Simulation summary

According to PBEsol, tetragonal PdIn8 in #139 has a calculated band gap of 0.0 eV.

At the LAK level, FeSi-type CrSi ((111) biaxial strain, ε = +3%) shows a calculated band gap of 0.0 eV. When unstrained CrSi (P213) is measured, the band gap is 0 eV (metallic, no gap).

According to r2SCAN, tetragonal Fe4PdPtB4 in #83 (magnetic ordering: ferromagnetic) has a calculated band gap of 0.0 eV.

At the HSE06 level, monoclinic LaBiO4 in #15 (uniaxially strained by +1% along [010], zero transverse strain) shows a calculated band gap of 2.6 eV.

According to HSE06, orthorhombic MgAgHg2Te4 in #40 has a calculated band gap of 0.0 eV.

At the HSE06 level, trigonal HfTi3C2Se2 in #156 shows a calculated band gap of 0.0 eV.

According to HSE06, monoclinic Cs2KRbSe6 in #8 (fixed Cs2KRbTe6 cell) has a calculated band gap of 1.9 eV.

At the HSEsol level, tetragonal Ni2AuCuIn8 in #89 (shear strain of +0.75% between the [001] and [110] directions) shows a calculated band gap of 0.0 eV.